Simulation summary

According to PBE, ZnSnO3 (C2/m) has a volume of 12.8 A^3/atom. At the PBEsol level, a (11-20) film of ThCd2 (about 8 Å thick, with Y for the outermost Th) shows a ⟨dNN⟩ of 3.028 angstrom, a z_max − z_min of the atomic positions of 5.143 angstrom and a substituent–host NN distance in the slab of 3.202 angstrom. At the PBEsol level, an ultrathin sheet of MoSe₄W shows an EA of 3.69 eV. At the PET-OMAD-S (machine-learned potential) level, the (112̄0) facet of BiGa₂Sb (R3m) (9.0 Å thick film) shows a surface energy of 0.42 J/m2. According to PBEsol, the (112̄0) facet of SSeZn₂ (P3m1) (7.8 Å thick film) has an ionization potential (IP) of 6.02 eV. At the PBEsol level, the (112̄0) facet of N₂NbV (P3m1) (7.7 Å thick film) shows a ⟨dNN⟩ of 1.891 angstrom, a film thickness (nucleus to nucleus) of 6.410 angstrom and a shortest interatomic distance of 1.817 angstrom. According to LDA, a neutral P interstitial in MoP (Amm2) (under +2% of biaxial strain in the (10-10) plane, 32-atom cell) has an electronic DOS in a window of about ±0.4 eV centered on the Fermi energy of 0.460 states/eV per atom. At the PET-OMAD-S (machine-learned potential) level, NbPdSe₆Ta (Cm) (remark: doubtful: it includes the strain energy of another functional's geometry) shows an E_form of -0.71 eV per atom.